Simulation summary

When randomly placed S atoms on Rh sites in Rh (Fm-3m) (5.8 per 100 lattice sites) is calculated with DFT (PBEsol) (remark: many defects may have changed form on relaxing), the g(E_F), electronic density of states per atom at the Fermi level is 1.2 states/(eV atom). When a free-standing wire, 0.59 nm across and running along [2-1-10], of tantalum silicide (TaSi2) (P6222) (wire stoichiometry Ta3Si6, 9 atoms in the 1D unit cell) is calculated with RPBE on rescaled r2SCAN geometries (remark: partly reconstructed from the ideal cut), the g(E_F), electronic density of states per atom at the Fermi level is 0.157 states/(eV atom). When amorphous solid CoSi (melt-and-quench model, FM starting guess for the moments) is calculated with LDA on PBEsol geometries (remark: a learned potential made the glass), the electronic DOS N(ε_F) per atom is 0.56 states/(eV atom) and the energy above the P213 crystal is 0.273 eV/atom. We ran DFT (PBEsol) on random substitution of titanium by cobalt in titanium silicide (TiSi2) (Fddd) (11.9 defects per 100 lattice sites, i.e. 36% of the Ti sublattice) and found that its g(E_F), electronic density of states per atom at the Fermi level is 0.40 states/(eV atom). When randomly distributed Al vacancies in intermetallic RuAl (Pm-3m) (12% of Al sites or 6.1 defects per 100 total sites, initial magnetic moments parallel) is calculated with LDA on PBEsol geometries (remark: relaxed without spin), the g(E_F), electronic density of states per atom at the Fermi level is 0.87 states/(eV atom). We ran DFT (r2SCAN) on a free-standing wire, 0.43 nm across and running along [2-1-10], of intermetallic Al3Ir (P63/mmc) (wire stoichiometry Al3Ir, 4 atoms in the 1D unit cell) (remark: magnetic here, unlike the bulk, perhaps spuriously; another spin state competes) and found that its g(E_F), electronic density of states per atom at the Fermi level is 0.275 states/(eV atom). We ran LDA on PBEsol geometries on anti-site disordering in iron silicide (FeSi2) (P4/mmm) (degree of long-range order 0.74 on a scale from 0 (random) to 1 (ordered), ferromagnetic initial guess) (remark: not fully relaxed) and found that its g(E_F), electronic density of states per atom at the Fermi level is 0.46 states/(eV atom) and its total energy per atom referenced to the perfect lattice is 0.208 eV/atom. We ran LDA on PBEsol geometries on random substitution of aluminum by palladium in intermetallic Al3Sc (Pm-3m) (2.9 defects per 100 lattice sites, i.e. 4% of the Al sublattice) and found that its g(E_F), electronic density of states per atom at the Fermi level is 0.33 states/(eV atom). When a free-standing wire, 0.63 nm across and running along [110], of intermetallic Ru2Al3 (I4/mmm) (wire stoichiometry Al6Ru4, 10 atoms in the 1D unit cell) is calculated with DFT (r2SCAN) (remark: magnetic here, unlike the bulk, perhaps spuriously), the g(E_F), electronic density of states per atom at the Fermi level is 0.468 states/(eV atom). When randomly placed Ru atoms on Mo sites in Mo (Im-3m) (6.0 per 100 lattice sites) is calculated with DFT (PBEsol), the g(E_F), electronic density of states per atom at the Fermi level is 0.77 states/(eV atom). When a free-standing (100) nanofilm (thickness 0.56 nm) of palladium silicide (PdSi) (Pnma) (8-atomic-layer slab, Si-terminated on both sides, unrelaxed spacing of 0.97 Å to the subsurface Pd layer) is calculated with DFT (r2SCAN), the g(E_F), electronic density of states per atom at the Fermi level is 0.485 states/(eV atom). When a free-standing wire, 1.32 nm across and running along [001], of zirconium silicide (ZrSi2) (Cmcm) (wire stoichiometry Zr10Si20, 30 atoms in the 1D unit cell) is calculated with DFT (r2SCAN), the g(E_F), electronic density of states per atom at the Fermi level is 0.253 states/(eV atom). We ran RPBE on rescaled r2SCAN geometries on a free-standing (111) nanofilm (thickness 0.74 nm) of molybdenum silicide (Mo3Si) (Pm-3n) (11 atomic planes thick, silicon outermost on each side) and found that its g(E_F), electronic density of states per atom at the Fermi level is 0.860 states/(eV atom). When a free-standing (101) nanofilm (thickness 1.13 nm) of intermetallic Al3Ti (I4/mmm) (D022, 13 layers thick, both faces Al-terminated, termination plane 0.87 Å over the next Al layer) is calculated with DFT (r2SCAN), the g(E_F), electronic density of states per atom at the Fermi level is 0.367 states/(eV atom). We ran RPBE on rescaled r2SCAN geometries on a free-standing (111) nanofilm (thickness 3.03 nm) of intermetallic OsAl (Pm-3m) (35 atomic planes thick, aluminum outermost on each side) and found that its g(E_F), electronic density of states per atom at the Fermi level is 0.793 states/(eV atom). When a free-standing (112) nanofilm (thickness 0.94 nm) of intermetallic Al3Hf (I4/mmm) (Al3Ti-type (D0₂₂), slab of 4 atomic layers) is calculated with PBEsol on rescaled r2SCAN geometries, the g(E_F), electronic density of states per atom at the Fermi level is 0.440 states/(eV atom). We ran DFT (r2SCAN) on a free-standing 1.13 nm thick (10-10) film of VSi2 (P6222) (17 atomic layers, both faces Si-terminated and cut 0.64 Å above the next Si layer) (remark: magnetic here, unlike the bulk, perhaps spuriously; functionals differ widely on its moments) and found that its g(E_F), electronic density of states per atom at the Fermi level is 0.375 states/(eV atom). When amorphous solid Ni3Si (melt-and-quench model, FM starting guess for the moments) is calculated with DFT (PBEsol) (remark: one sample is partly crystalline; a learned potential made the glass), the electronic DOS N(ε_F) per atom is 0.72 states/(eV atom) and the energy above the Pm-3m crystal is 0.143 eV/atom. When a free-standing 0.65 nm diameter [0001] nanowire of Re (P63/mmc) (10 atoms per repeat) is calculated with PBEsol on rescaled r2SCAN geometries, the g(E_F), electronic density of states per atom at the Fermi level is 0.837 states/(eV atom). When amorphous Ti72Si18C10 (melt-quenched) is calculated with DFT (PBEsol) (remark: a learned potential made the glass), the electronic DOS N(ε_F) per atom is 0.98 states/(eV atom). When random substitution of aluminum by fluorine in Al (Fm-3m) (2.9 for every 100 atomic sites of the perfect crystal) is calculated with DFT (PBEsol) (remark: many defects may have changed form on relaxing), the g(E_F), electronic density of states per atom at the Fermi level is 0.40 states/(eV atom). We ran PBEsol on rescaled r2SCAN geometries on a free-standing 3.06 nm thick (11-20) film of WC (P-6m2) (21 atomic layers) (remark: functionals differ widely on its moments) and found that its g(E_F), electronic density of states per atom at the Fermi level is 0.215 states/(eV atom). When random substitution of nickel by niobium in nickel silicide (NiSi) (Pnma) (6.2 defects per 100 lattice sites, i.e. 12% of the Ni sublattice) is calculated with DFT (PBEsol) (remark: a cell changed shape, which a film might not allow; not fully relaxed), the g(E_F), electronic density of states per atom at the Fermi level is 0.37 states/(eV atom). When a free-standing (100) nanofilm (thickness 0.72 nm) of intermetallic NiAl (Pm-3m) (5 atomic planes thick, aluminum outermost on each side) is calculated with DFT (r2SCAN) (remark: magnetic here, unlike the bulk, perhaps spuriously; another spin state competes), the g(E_F), electronic density of states per atom at the Fermi level is 0.467 states/(eV atom).